First-principles data

formula	method	remark	segregation energy from the Au lattice interior, most stable bulk site as reference (negative = stable segregation) [eV]
Ga diffusion along the Σ7 (321)[-111] symmetric tilt grain boundary in fcc Au	RPBE	the same calculation in r2SCAN missed its lab check	-0.43